With r2SCAN+rVV10, we obtain for Al substituting for Ni (11-fold site) in Ni2Sn (space group P63/mmc) (1 in 24) a density of states within about 0.4 eV of the Fermi level of 0.541 states/eV per atom. With r2SCAN, we obtain for Co1 Nb1 Si2 Ta1 (space group Imm2) a density of states within about 0.4 eV of the Fermi level of 0.566 states/eV per atom, a shear modulus (Hill average) of 143.0 GPa, a Young's modulus (Hill average) of 355.6 GPa, an energy of mixing from Nb2CoSi2 and Ta2CoSi2 in the Immm structure of -1.184 meV/atom, a Poisson's ratio (Hill average) of 0.244 and a longitudinal speed of sound in a polycrystal of 6.743 km/s. Calculations on Co2 Fe3 Ni1 Pt4 (space group Pmm2) with MACE-MPA-0 (machine-learned potential) yield a shear modulus (Hill average) of 88.02 GPa, a Young's modulus (Hill average) of 231.3 GPa, a Poisson's ratio (Hill average) of 0.314, a longitudinal speed of sound in a polycrystal of 4.828 km/s, a transverse speed of sound in a polycrystal of 2.514 km/s and an elastic Debye temperature of 352.5 K. Calculations on F substituting for S in Hf1 S1 Se3 Ta1 (space group P3m1) (1 out of 4) with HSE06+D3(BJ) (remark: doubtful: it includes the strain energy of another functional's geometry) yield a substitution energy of -1.16 eV. Calculations on a neutral Tl vacancy in Cl2 K1 Tl1 (space group R-3m) (28-site supercell, all Δμ = 0 relative to the elemental phases) with LDA (remark: doubtful: it includes the strain energy of another functional's geometry) yield a formation energy of 2.49 eV. Calculations on the (110) face of Ba8 Pd2 Pt3 (space group C2/m) (slab thickness = 15.3 Å) with HISS (remark: doubtful: the differences between the cells may be largely numerical noise or rounding) yield a work function of 2.25 eV. With vdW-DF3-opt2, we obtain for the (100) face of Pt1 Ru6 (space group C2/m) (slab thickness = 13.3 Å) a density of states within about 0.2 eV of the Fermi level of 1.209 states/eV per atom. With PBEsol, we obtain for As2 Cr1 Mo1 (space group Pmc2$_{1}$) a formation energy of -0.23 eV per atom. Calculations on Co1 Rh1 V6 (space group Pm-3) with r2SCAN yield a volume of 12.9 Å³ per atom. With HSE06, we obtain for BaCaGeS4 (space group P21/m) a theoretical widest gap near the Fermi level of 3.463 eV and a theoretical gap between filled and empty levels of 3.463 eV. Calculations on neutral N in an interstitial position in As1 Ir1 O1 Y1 (space group P4/nmm) (32-site supercell, all Δμ = 0 relative to the elemental phases) with r2SCAN+SOC (remark: doubtful: it includes the strain energy of another functional's geometry) yield a formation energy of 1.49 eV. Calculations on P substituting for Se (next to 1 Ta and 2 W) in Nb1 Se8 Ta2 W1 (space group Pmm2) (1 out of 16) with r2SCAN+rVV10 yield a lattice constant a of 3.409 Å, a lattice constant b of 12.94 Å, a lattice constant c of 5.937 Å, a mean distance from the doped site to its 3 nearest neighbours of 2.410 Å and a change in volume per atom of -0.568 %.